Computed values

| crystal | symmetry | system | theory | remark | result |
|---|---|---|---|---|---|
| clean (111) surface of Pt | - | reaction Et* → CH2=CH2* + H* (ligand's decomposition on a metal; following C2H6 → Et* + H), 1.07 nm² cell | transition-state theory on r2SCAN+rVV10 | its electronic state is in doubt | log10 of the rate constant in s⁻¹ at 100 °C 5.4; log10 of the rate constant in s⁻¹ at 200 °C 6.9; log10 of the rate constant in s⁻¹ at 300 °C 7.9; log10 of the rate constant in s⁻¹ at 400 °C 8.6 |
| TeO$_{2}$ in the amorphous state | - | reaction Te-O + NH3 → Te-NH2 + H-O of one molecule with one Te-O bond, mean over 3 typical bonds | rev-vdW-DF2 on r2SCAN+rVV10 geometries | barely checked against measurements; a learned potential made the glass; probably about 0.2 eV too low, to judge by coupled cluster on molecules; many such bonds gave no path; at some sites the attacked bond doesn't fully break; at some sites a higher saddle may lie on the way | energy of the activated complex relative to the free gas and the bare glass 1.64 eV |
| GaN(0001), with three F for every four top Ga atoms, after replacing 1.9 N per nm² by 3 F each | - | 1.05 nm² cell | r2SCAN+rVV10 | the polar slab has an unscreened field | mean net atomic charge (Bader) of added F with 2 Ga neighbours -0.76 e; average F–Ga bond length of added F bonded to 2 Ga 1.977 Å |
| Mo$_{3}$Si | #223 | Cr3Si-type structure, in tension along [100], other stresses relaxed | r2SCAN | - | effective elastic modulus of the slowest sound wave at tensile strain ε = 15% 47.8 GPa; effective elastic modulus of the slowest sound wave at tensile strain ε = 17.5% 34.9 GPa |